At the r²SCAN+rVV10 level, an O atom (bonded to H and C; donating an H bond to O) of intact adsorbed acetic acid on clean amorphous Al2O3 surface (coverage 0.90 per nm²) (remark: one small patch, and a learned potential made the glass; at best metastable, as a reacted form is lower) shows a bond length d(O-H) of 1.05 Å, a bond length d(O-C) of 1.29 Å, a hydrogen-bond distance from the donated H to the O acceptor of 1.48 Å and a height z (z = 0 at the top heavy atom of the adsorbate-free surface) of 1.5 Å.
At the transition-state theory on RPBE//r²SCAN+rVV10 level, the etch step (*O)2SiF2 + Cl2(g) → (*O)SiClF2 + *OCl (Cl2 breaking the Si-O back bond; once the site has reacted with 1 HF) on α-cristobalite SiO2(101) surface with a coverage of 4.9 F/nm² (1.63 nm² cell) (remark: r2SCAN+rVV10 missed its lab check on barriers; a higher saddle may lie on the way; a lower path may exist) shows a log10 of the elementary-step rate per free surface site in s⁻¹ from the gas at p = 1 Torr and T = 25 °C of -43.9, a log10 of the elementary-step rate per free surface site in s⁻¹ from the gas at p = 1 Torr and T = 250 °C of -24.2 and a log10 of the elementary-step rate per free surface site in s⁻¹ from the gas at p = 1 Torr and T = 600 °C of -13.6.
According to DD-r²SCAN, Sr on Hf's site next to a vacancy of O in HfO2 (Pca21) (in its lowest form at each charge) (remark: not checked against measurements) has a relaxation volume ΔV_rel of the 0 charge state of 8.8 Å³, a rate of change of formation energy with (001) in-plane biaxial tensile strain at charge 0 of -118 meV/% and a strain derivative of the defect formation energy under uniaxial tension along [100], charge state 0 of -62 meV/%.
According to HSE06 on r²SCAN geometries, an O atom (bonded to 3 In and 1 Zn; 3.15 Å from the defect) at interstitial H (charge -1; as H on metal; nearest metals In at 1.9 Å, In at 2.0 Å, Zn at 2.7 Å, In at 3.2 Å and In at 3.4 Å) in amorphous ternary oxide containing indium and zinc in a mole ratio of 5 to 1 (remark: such values missed their lab check; a learned potential made the glass; usually not the lowest form at this charge; the sign means little, as η is near 1) has a ¹⁷O quadrupole coupling constant (C_Q) of 1.81 MHz.